According to r2SCAN meta-GGA, monoclinic Ti5Al8 (C2/m) has a total magnetic moment per atom of 0.1 μB/atom.
According to r²SCAN+D4, C2N2Cl4 (P-1) has a calculated density of 2.01 g cm⁻³ and an energy above the lowest-energy combination of other phases of 221 meV per atom.
According to r2SCAN meta-GGA, Li2TcO3 (C2/m) has a formation enthalpy of -2.0 eV atom⁻¹.
At the a test of r²SCAN+rVV10's magnetic order (no splitting calculated) level, monoclinic Co2(CO3)Br2 (C2) shows a mean AM spin splitting at the HSE06 level of 0.000 eV.